Calculated properties

## pristine NiAl(110), ordered monolayer of the alcohol C12H26O (R-OH → RO* + ½ H2, R = dodecyl), molecular coverage 3.46 nm⁻², 2 per periodic cell
rev-vdW-DF2 results
remark: this kind of calculation missed its lab check
monolayer height, measured from the uncoated surface's highest atom to the molecules' highest atom with H omitted: 11.4 angstrom

## pristine TiN(100), ordered monolayer of the carboxylic acid C7HF5O2 (R-COOH → RCOO* + ½ H2, R = pentafluorophenyl), molecular coverage 2.8 nm⁻², 1 per periodic cell
rev-vdW-DF2 results
remark: this kind of calculation missed its lab check
monolayer height, measured from the uncoated surface's highest atom to the molecules' highest atom with H omitted: 6.4 angstrom